DFT results

## HgTe in F4̄3m, (001) plane strained biaxially by -3%
BEEF-vdW results
E_strain: 6.580 meV atom⁻¹
mean in-plane stress σ∥ (positive = tensile): -0.949 GPa

## Li₃ClI₂ in Imm2, (001) plane strained biaxially by -1.5%
PET-OMat-S+D3(BJ) (machine-learned potential) results
E_strain: 0.696 meV atom⁻¹
mean in-plane stress σ∥ (positive = tensile): -0.280 GPa

## Cd₄Zn₃S₆Se in R3m, ε_biax = +1% in the (0001) plane, all other strains zero
PBEsol results
E_strain: 1.967 meV atom⁻¹
mean in-plane stress σ∥ (positive = tensile): 1.361 GPa

## Sc₂GaAlN₄ in P4/mmm, (001) plane strained biaxially by -1.2%
PET-OMat-S+D3(BJ) (machine-learned potential) results
E_strain: 4.317 meV atom⁻¹
mean in-plane stress σ∥ (positive = tensile): -5.787 GPa